Calculated properties

When Rb3AsBr6 (P2_1/c) is calculated with r2SCAN+rVV10, the nearest neighbours (As–Br) is 2.65 Å and the nearest neighbours (Rb–Br) is 3.27 Å.

When Y5Al4 (P2_1/c) is calculated with r²SCAN, the nearest neighbours (Al–Al) is 2.64 Å and the nearest neighbours (Y–Al) is 2.99 Å.

When CrNiAl12 (Amm2) is calculated with r²SCAN, the nearest neighbours (Cr–Al) is 2.47 Å and the nearest neighbours (Ni–Al) is 2.47 Å.

We ran r2SCAN+rVV10 on NaBa2LaS4 (P2/m) and found that its nearest neighbours (La–S) is 2.89 Å, its nearest neighbours (Na–S) is 2.97 Å and its nearest neighbours (Ba–S) is 3.11 Å.

We ran r²SCAN on La3MnAl3Si2 (P-62m) and found that its nearest neighbours (Mn–Al) is 2.79 Å, its nearest neighbours (Al–Si) is 2.84 Å and its nearest neighbours (La–Mn) is 2.97 Å.

When SrSnTe2 (R-3m) is calculated with r2SCAN+rVV10, the nearest neighbours (Sn–Te) is 3.22 Å and the nearest neighbours (Sr–Te) is 3.32 Å.

We ran r²SCAN on Ta2Ru5GaB2 (P4/mbm) and found that its nearest neighbours (Ru–B) is 2.16 Å, its nearest neighbours (Ru–Ga) is 2.57 Å and its nearest neighbours (Ta–B) is 2.59 Å.

When Mn2Fe(PO4)3 (C2/c) is calculated with r2SCAN+U, the nearest neighbours (P–O) is 1.49 Å, the nearest neighbours (Mn–O) is 1.87 Å and the nearest neighbours (Fe–O) is 1.97 Å.

We ran r²SCAN on Zr3FeRu2 (P4/mmm) and found that its nearest neighbours (Zr–Fe) is 2.78 Å and its nearest neighbours (Zr–Ru) is 2.81 Å.

When Au6Zn2Al (C2/m) is calculated with r²SCAN, the nearest neighbours (Au–Zn) is 2.64 Å and the nearest neighbours (Au–Al) is 2.65 Å.

When HfTiSe4 (P2/m) is calculated with r2SCAN+rVV10, the nearest neighbours (Ti–Se) is 2.58 Å and the nearest neighbours (Hf–Se) is 2.65 Å.

We ran r²SCAN on K3LiPb2Sn2 (Cmcm) and found that its nearest neighbours (Li–Pb) is 2.94 Å, its nearest neighbours (Sn–Sn) is 3.02 Å and its nearest neighbours (K–Pb) is 3.51 Å.